We ran HSE06+D3 on a two-dimensional crystal of Y2CI2 (R-3m) (1L) and found that its conduction band minimum below the vacuum level is 4.41 eV.
We ran DFT (PBEsol) on the (11-20) surface of Li4SrBi2 (R-3m) (4.8 Å film) and found that its conduction band minimum below the vacuum level is 2.76 eV.
When the (001) surface of FeTi2O5 (Cmcm) (15.0 Å film) is calculated with DFT (PBEsol), the conduction band minimum below the vacuum level is 3.67 eV.
When a (11-20)-oriented surface of GaNaSi (P63/mmc) (t_film = 8.2 Å) is calculated with DFT (PBEsol), the conduction band minimum below the vacuum level is 3.66 eV.
We ran SG4 on a (010)-oriented surface of Tl2Te3 (C2/c) (t_film = 6.5 Å) and found that its conduction band minimum below the vacuum level is 3.73 eV.
We ran MS-PBEl on the (110) surface of Al2GeTe (I-42d) (6.3 Å film) and found that its conduction band minimum below the vacuum level is 4.85 eV.
When a (010)-oriented surface of GaIn3PAs3 (Cm) (t_film = 6.3 Å) is calculated with HSEsol, the conduction band minimum below the vacuum level is 4.47 eV.
We ran r2SCAN+D3(BJ)-ATM on a (010)-oriented surface of AuAg3S2 (Ibam) (t_film = 12.7 Å) and found that its conduction band minimum below the vacuum level is 3.46 eV.